Relaxed structures from a DFT study of a C vacancy near the interface of SiO2 on 4H-SiC(1-100)

They can include metastable forms and reference structures, such as a clean host or a free molecule. Learned potentials proposed many of the starting structures, and made any amorphous part.

A periodic cell (C159H8O138Si224, charge -1, net moment 1 μB), relaxed in HSE06:
529
Lattice="12.3112 10.0772 0 -12.3112 10.0772 0 -0.1149 0.7693 25.09" pbc="T T T"
C 4.589 7.199 0.147
Si -4.694 5.172 0.199
Si 4.521 5.283 0.186
C -4.556 7.077 0.208
C 7.743 7.078 0.236
C -7.717 7.199 0.173
C 1.476 7.188 0.242
H -9.287 10.031 0.195
H 3.026 10.037 0.181
Si -4.699 15.251 0.221
Si 4.514 15.364 0.192
Si 1.472 5.297 0.327
Si 1.462 15.375 0.342
C 1.467 17.264 0.272
Si -1.57 5.15 0.369
C -1.578 7.042 0.379
Si -1.584 15.235 0.408
C -1.606 17.123 0.46
Si 3.019 2.787 1.135
C -3.166 4.546 1.14
Si -6.154 7.774 1.069
Si 3.044 7.766 1.131
Si 6.142 7.776 1.064
Si 6.087 12.777 1.147
Si 3.016 12.868 1.138
C -6.248 14.653 1.069
C 6.065 14.663 1.06
Si -0.025 2.649 1.179
Si -3.135 2.701 1.243
C -0.018 4.537 1.186
C 3.026 4.68 1.192
Si -9.27 7.765 1.153
Si -3.105 7.762 1.212
Si -0.04 7.764 1.194
C -9.279 9.632 1.217
C -0.086 9.643 1.21
C 3.033 9.636 1.203
C -6.151 9.656 1.18
C -3.127 9.657 1.2
C 6.156 9.663 1.173
C 9.178 9.655 1.215
Si -0.028 12.732 1.182
Si -6.223 12.772 1.159
C -3.176 14.632 1.176
C -0.023 14.617 1.204
C 3.023 14.761 1.201
Si -0.053 17.842 1.232
C -0.089 19.719 1.224
Si 9.155 7.76 1.308
Si -3.139 12.785 1.261
C 1.522 2.089 2.043
Si -7.727 10.281 2.038
Si 4.583 10.286 2.031
C -7.77 12.177 2.015
C 1.52 12.169 2.043
C 4.541 12.188 2.01
C -1.577 2.083 2.088
Si -10.822 10.273 2.063
Si -4.654 10.271 2.109
Si -1.596 10.268 2.114
Si 1.492 10.275 2.053
Si 7.652 10.283 2.106
Si 10.709 10.264 2.126
C -4.689 12.162 2.089
C -1.577 12.161 2.092
C 7.621 12.18 2.071
C 6.092 7.117 2.825
Si -6.207 5.222 2.884
Si -3.135 5.216 2.925
Si 6.103 5.226 2.895
C -6.17 7.12 2.864
C -0.036 7.103 2.949
C 3.027 7.141 2.91
C 3.038 17.22 2.936
Si -0.033 5.202 2.958
Si 3.041 5.254 2.956
C -3.11 7.111 2.958
Si -3.166 15.307 2.976
Si -0.045 15.282 2.978
Si 3.033 15.334 2.964
C -0.058 17.182 2.983
C -3.213 17.202 3.1
Si -1.577 2.705 3.847
Si 1.508 2.707 3.825
C -4.671 4.602 3.807
C -1.588 4.593 3.822
C 1.507 4.596 3.846
C 4.578 4.594 3.809
Si -4.652 7.736 3.821
Si -1.569 7.733 3.844
Si 1.503 7.748 3.826
Si 4.577 7.749 3.773
Si -7.717 7.753 3.794
C -10.82 9.635 3.837
C -7.722 9.639 3.816
C 1.494 9.637 3.826
C 4.587 9.648 3.805
C 7.651 9.682 3.847
Si -7.746 12.786 3.806
Si 1.506 12.787 3.827
Si 4.561 12.8 3.801
Si 7.645 12.791 3.833
C -4.684 14.666 3.829
C -1.596 14.669 3.84
C 4.577 14.688 3.811
Si 1.494 17.825 3.847
C -4.648 9.621 3.859
C -1.58 9.62 3.864
C 10.723 9.622 3.877
Si -4.67 12.79 3.852
Si -1.58 12.785 3.852
C 1.503 14.677 3.856
Si -1.61 17.808 3.892
Si 7.447 7.8 3.974
Si -0.041 0.183 4.736
C -0.035 2.082 4.716
Si -9.27 10.26 4.708
Si -6.192 10.262 4.716
Si -3.112 10.258 4.742
Si -0.034 10.262 4.727
Si 3.046 10.264 4.697
Si 6.115 10.3 4.705
Si 9.188 10.261 4.748
C -6.208 12.148 4.696
C -9.273 12.154 4.703
C -3.116 12.151 4.727
C -0.035 12.159 4.718
C 3.038 12.162 4.701
C 6.098 12.188 4.687
C 9.194 12.164 4.723
C 4.588 7.113 5.544
Si -4.651 5.227 5.59
Si -1.573 5.225 5.599
Si 1.51 5.226 5.617
Si 4.6 5.229 5.581
C -7.713 7.124 5.58
C -4.643 7.118 5.595
C -1.564 7.115 5.613
C 1.512 7.12 5.604
Si -4.611 15.328 5.639
Si -1.572 15.293 5.623
Si 1.506 15.303 5.63
Si 4.589 15.306 5.589
C -1.561 17.178 5.646
C 1.512 17.196 5.625
Si 6.271 7.768 6.19
Si -0.035 2.706 6.486
C -3.105 4.597 6.484
C -0.041 4.596 6.496
C 3.056 4.59 6.489
Si -6.176 7.743 6.477
Si -3.101 7.741 6.492
Si -0.025 7.738 6.499
Si 3.077 7.737 6.465
C -9.265 9.627 6.485
C -6.18 9.627 6.485
C -3.095 9.626 6.509
C -0.025 9.624 6.497
C 3.053 9.629 6.47
C 9.219 9.631 6.512
C 6.139 9.662 6.457
Si -9.267 12.78 6.471
Si -6.184 12.777 6.457
Si -3.094 12.766 6.503
Si -0.033 12.778 6.492
Si 3.044 12.782 6.472
Si 6.123 12.786 6.457
Si 9.21 12.784 6.494
C -6.192 14.645 6.463
C -3.072 14.626 6.514
C -0.033 14.666 6.511
C 3.056 14.673 6.5
C 6.122 14.674 6.467
Si -3.139 17.77 6.523
Si -0.036 17.815 6.522
Si 3.059 17.817 6.489
C -0.029 19.704 6.507
Si 4.605 10.254 7.332
C -7.724 12.144 7.323
C 4.589 12.156 7.321
C 7.665 12.162 7.348
C -1.557 2.089 7.397
C 1.498 2.076 7.355
Si -10.804 10.259 7.377
Si -7.722 10.256 7.355
Si -4.638 10.259 7.372
Si -1.551 10.256 7.398
Si 1.516 10.257 7.367
Si 7.674 10.262 7.354
Si 10.749 10.259 7.395
C -4.646 12.145 7.353
C -1.55 12.145 7.404
C 1.502 12.151 7.356
C 6.218 7.122 8.101
C -6.16 7.115 8.246
C 3.079 7.115 8.248
Si -6.165 15.312 8.195
Si 6.128 15.301 8.233
Si -3.096 5.227 8.261
Si -0.043 5.223 8.277
Si 3.068 5.222 8.267
C -3.093 7.119 8.268
C -0.028 7.115 8.284
Si -3.082 15.292 8.272
Si -0.041 15.297 8.29
Si 3.06 15.297 8.284
C -3.06 17.179 8.309
C -0.022 17.19 8.303
C 3.071 17.192 8.276
Si 1.494 2.696 9.119
C -4.649 4.595 9.093
C 1.499 4.587 9.138
C 4.626 4.598 9.146
Si -7.682 7.729 9.143
Si -4.629 7.746 9.149
Si 1.532 7.738 9.136
Si 4.676 7.728 9.051
Si 7.691 7.74 9.107
C -7.709 9.611 9.121
C -4.624 9.629 9.143
C 1.512 9.623 9.145
C 4.613 9.611 9.094
C 7.691 9.63 9.127
Si -7.708 12.785 9.065
Si -4.642 12.783 9.112
Si 1.496 12.768 9.122
Si 4.6 12.778 9.069
Si 7.67 12.783 9.111
C -4.646 14.665 9.087
Si -1.553 2.711 9.179
C -1.577 4.604 9.209
Si -1.571 7.743 9.18
C -10.802 9.627 9.158
C -1.545 9.629 9.175
C 10.767 9.635 9.178
Si -1.549 12.781 9.185
C -1.567 14.67 9.224
C 1.5 14.659 9.153
C 4.616 14.668 9.166
Si -1.561 17.82 9.196
Si 1.524 17.817 9.158
C -9.25 12.123 9.9
C -6.196 12.144 9.948
C 3.063 12.116 9.901
C 6.117 12.144 9.945
Si -9.243 10.226 10.003
Si 3.078 10.217 9.985
Si -6.176 10.263 9.985
Si -3.086 10.271 10.039
Si 6.141 10.259 9.968
Si 9.222 10.27 10.031
C -3.109 12.151 10.014
C 9.202 12.156 10.011
C -0.006 2.096 10.102
Si -0.01 10.263 10.076
C -0.003 12.166 10.106
Si -0.016 20.346 10.081
Si -4.655 5.232 10.837
Si -4.653 15.311 10.824
Si 1.493 5.232 10.901
Si 4.664 5.221 10.946
C -7.636 7.11 10.929
C -4.622 7.131 10.933
C 1.532 7.122 10.915
C 4.696 7.113 10.865
C 7.688 7.133 10.909
Si 1.491 15.308 10.916
C 1.53 17.199 10.936
Si -1.586 5.254 11.013
C -1.591 7.147 10.988
Si -1.583 15.331 11.021
Si 4.657 15.293 10.973
C -1.583 17.224 11.006
Si -9.266 12.777 11.593
Si 3.046 12.769 11.595
C 3.049 4.587 11.718
Si 3.139 7.692 11.725
C 6.149 9.677 11.736
Si 6.077 12.749 11.694
Si -6.235 12.754 11.694
C 3.044 14.658 11.736
C -3.184 4.562 11.777
Si -6.126 7.804 11.825
Si -0.017 7.757 11.795
Si 6.189 7.803 11.797
C -9.227 9.566 11.788
C 3.09 9.562 11.768
C -6.164 9.678 11.752
C -3.08 9.694 11.83
C 9.228 9.695 11.824
Si -3.095 12.763 11.78
Si 9.216 12.76 11.779
C -6.096 14.626 11.835
C -3.185 14.642 11.775
C 6.215 14.622 11.845
Si -0.018 17.836 11.815
Si 3.12 17.769 11.772
Si -0.004 2.75 11.912
C -0.034 4.647 11.918
Si -3.128 7.818 11.866
C -0.007 9.62 11.874
Si -0.002 12.823 11.916
C -0.035 14.72 11.931
Si -3.133 17.895 11.854
C -0.009 19.702 11.882
C 1.624 2.054 12.639
Si -7.71 10.281 12.638
Si 4.604 10.273 12.625
Si 7.655 10.331 12.647
C 1.627 12.12 12.64
C -7.788 12.17 12.575
C -4.701 12.2 12.621
C 4.525 12.163 12.575
C 7.611 12.197 12.621
C -1.568 2.086 12.701
Si -10.732 10.225 12.68
Si 1.586 10.213 12.668
Si -4.654 10.334 12.656
C -1.567 12.161 12.703
Si -1.538 10.29 12.779
Si 10.767 10.291 12.778
O -3.611 4.938 13.131
O -3.613 15.017 13.128
O 3.326 6.923 13.181
O 3.292 16.993 13.224
O -0.067 7.1 13.297
O -0.05 17.176 13.317
Si 3.01 5.341 13.414
O 6.386 7.506 13.432
Si 2.997 15.403 13.437
O -5.916 7.508 13.455
O -3.332 7.568 13.499
Si -5.155 14.524 13.494
Si 7.159 14.518 13.504
O -3.343 17.645 13.487
Si 0.099 5.507 13.6
Si 0.095 15.58 13.614
H -1.637 2.476 13.725
H -1.635 12.55 13.727
O 2.128 2.533 13.92
O 2.133 12.592 13.922
O -4.995 12.913 13.858
O 7.321 12.907 13.861
H -7.67 9.835 14.045
H 4.641 9.822 14.03
Si 3.772 12.848 14.105
Si -8.543 12.861 14.103
O 1.587 5.269 14.164
O -10.573 9.723 14.214
O -4.691 9.732 14.173
O 1.747 9.711 14.202
O 7.607 9.729 14.164
O 1.576 15.314 14.188
O 4.009 4.407 14.301
Si -4.644 8.107 14.322
Si 7.653 8.103 14.308
O 4.009 14.471 14.312
O -1.479 9.835 14.357
O 10.822 9.836 14.357
O -5.673 5.115 14.842
O -0.894 5.087 14.803
O -5.681 15.196 14.831
O -0.907 15.174 14.814
O -8.117 12.171 15.474
O 4.199 12.16 15.477
Si 1.776 9.002 15.647
O 2.805 7.742 15.728
O 2.791 17.823 15.747
Si 1.766 19.086 15.657
O -4.645 7.839 15.918
O 7.655 7.837 15.907
O 0.249 8.537 15.949
Si -1.113 9.424 15.883
Si -1.124 19.5 15.883
O 0.24 18.618 15.955
Si -0.961 4.685 16.366
Si -0.956 14.765 16.376
Si -6.196 15.237 16.356
Si 6.109 15.241 16.363
O -1.283 3.103 16.458
O -7.239 6.409 16.455
O 5.087 6.41 16.454
O -1.273 13.18 16.457
O -2.344 8.697 16.605
O -2.352 18.763 16.6
O -10.018 10.104 16.741
O 2.302 10.096 16.734
Si -8.325 7.528 16.833
Si 3.996 7.526 16.82
O -0.781 10.705 16.79
O 11.512 10.705 16.791
Si -8.107 12.919 16.906
Si 4.21 12.914 16.908
O -6.821 13.868 16.947
O 5.495 13.864 16.946
O 2.959 3.852 17.106
O 0.458 4.929 17.145
O -2.178 5.45 17.085
O -7.683 9.024 17.09
O 4.638 9.021 17.079
O 2.968 13.927 17.113
O 0.468 15.006 17.146
O -2.162 15.526 17.114
O -4.884 5.282 17.238
Si -3.796 8.365 17.233
Si 8.505 8.36 17.223
O -4.865 15.334 17.215
Si -0.612 2.038 17.473
Si -0.603 12.117 17.473
O 0.935 2.426 17.72
Si 3.608 10.146 17.703
Si -8.713 10.152 17.709
O 0.944 12.504 17.728
Si 1.537 3.925 17.846
O -8.116 11.647 17.914
O 4.201 11.641 17.915
Si 1.545 14.003 17.851
Si -3.512 5.538 17.996
O -4.529 9.643 17.97
O 7.788 9.643 17.965
Si -3.513 15.61 18
O 3.257 7.111 18.205
O 3.255 17.193 18.224
O -3.628 7.146 18.324
O -3.648 17.219 18.316
O -1.276 2.137 18.933
O -1.274 12.221 18.929
O -3.443 4.371 19.137
O -9.119 9.61 19.181
O 3.207 9.599 19.175
O -3.453 14.453 19.151
O 1.811 4.331 19.382
O 1.815 14.415 19.387
Si 3.337 8.021 19.545
Si -4.306 10.214 19.508
Si 8.004 10.209 19.505
Si -8.986 8.034 19.56
O -2.737 9.804 19.645
O 9.566 9.79 19.669
O -4.437 11.876 19.792
O 7.875 11.872 19.78
O 4.811 7.763 20.141
O -7.511 7.788 20.159
Si -3.769 13.344 20.323
Si 8.54 13.341 20.309
O -0.62 8.184 20.355
O -0.628 18.262 20.38
Si -1.044 2.178 20.535
O 2.077 7.634 20.451
O -5.319 9.328 20.473
O 6.988 9.323 20.463
Si -1.039 12.256 20.53
O 2.068 17.727 20.471
Si -1.647 9.391 20.761
Si -1.655 19.468 20.788
Si 1.201 4.353 20.878
Si 1.201 14.434 20.881
O 0.181 3.107 21.013
O 0.398 5.759 21.049
O 0.185 13.184 21.012
O -2.421 2.815 21.084
Si 0.612 7.367 21.067
Si -6.222 8.085 21.081
Si 6.092 8.075 21.071
O -0.79 10.741 21.053
O 11.513 10.744 21.067
O -2.415 12.889 21.087
O 0.397 15.838 21.056
Si 0.605 17.446 21.088
O -5.399 6.695 21.259
O 6.925 6.694 21.267
O -4.528 14.282 21.448
O 7.768 14.28 21.424
O 2.421 4.154 21.957
O -2.634 8.981 21.962
O 9.686 8.986 22.005
O 2.417 14.24 21.964
Si -4.528 5.661 22.171
Si -4.519 15.743 22.192
O -3.089 6.44 22.355
O -3.086 16.531 22.388
O -6.849 8.366 22.536
O 5.456 8.368 22.517
O 0.624 7.913 22.572
O 0.61 17.98 22.6
Si -2.947 7.898 23.084
O 2.916 9.002 23.128
Si -2.958 17.986 23.13
O -9.396 8.979 23.153
Si 2.731 4.514 23.508
Si 2.723 14.6 23.514
Si -7.855 8.942 23.639
Si 4.455 8.946 23.622
O -5.005 5.475 23.721
Si 1.391 8.806 23.657
O -11.566 10.305 23.715
O 0.739 10.311 23.7
O -5.002 15.556 23.739
Si 1.386 18.874 23.682
O 4.081 5.419 23.766
O -7.355 10.502 23.764
O 4.961 10.504 23.75
O 4.072 15.51 23.771
O 1.447 5.427 23.917
O -4.32 8.243 23.924
O -4.674 10.988 23.888
O -1.836 10.961 23.918
O 7.638 10.982 23.887
O 10.48 10.951 23.925
O 1.438 15.509 23.931
H -1.634 5.508 24.047
O 7.973 8.245 23.954
O -1.674 8.119 24.064
H -1.646 15.617 24.079
O -1.718 18.222 24.147
Si -0.347 1.037 24.6
O 2.843 3.267 24.578
Si -0.346 11.123 24.589
Si -6.15 11.201 24.582
Si 6.162 11.202 24.576
Si -3.255 11.3 24.634
Si 9.057 11.278 24.638
O 2.842 13.352 24.58
O -0.104 2.653 24.791
O -0.108 12.739 24.791
O -6.363 12.806 24.769
O 5.948 12.81 24.759
O -3.243 12.919 24.846
O 9.073 12.901 24.837
